DFT results

* InGeTe3 [P-31m]: r2SCAN+rVV10 shifted to the HSE06 gap n_⊥c (λ = 589 nm) 4.65, c-axis refractive index at 589 nm 3.48